scalar-relativistic Hartree-Fock gives a free pair of neutral sulfur and ruthenium atoms (lowest electronic state found, head-on collision, vs. center-of-mass energy) (remark: not checked against measurements) a distance of closest approach (at 1000 eV) of 0.545 Å and a distance of closest approach (at 3000 eV) of 0.3725 Å.
r2SCAN-D4//ωB97X-D3(BJ) gives the gas-phase oxidative addition NiCl2 + H2 → NiH2Cl2 (remark: the same calculation in ωB97M-V missed its lab check on transition metals' reaction enthalpies; a species has a lower, rearranged form; a species is a high-lying quintet, not what would really form) a reaction enthalpy at 298 K of 318.6 kJ/mol.
r2SCAN meta-GGA predicts that the extrinsic stacking fault (ESF) on (0001) in GaAs in P6₃mc (repeat distance 56 Å) (remark: not checked against measurements; a shift away from the gap comes only from the repetition) has a calculated band gap narrowing of 0.005 eV, a valence band edge relative to the perfect crystal's of -0.010 eV and a conduction band edge relative to the perfect crystal's of -0.015 eV.
harmonic transition-state theory on rev-vdW-DF2 gives the reaction Mo(OH)* + H* → Mo* + H2O* on Mo/Si-terminated tetragonal MoSi2(110) (remark: this method missed its lab check on barriers; the saddle is only one stage's, and another may be higher; DFT didn't follow the whole path) a log10 of the forward rate constant in s⁻¹ (200 °C, per site at unit coverages) of -2.9, a log10 of the forward rate constant in s⁻¹ (300 °C, per site at unit coverages) of -0.2, a log10 of the forward rate constant in s⁻¹ (400 °C, per site at unit coverages) of 1.6 and a log10 of the backward rate constant in s⁻¹ (300 °C, per site at unit coverages) of 10.0.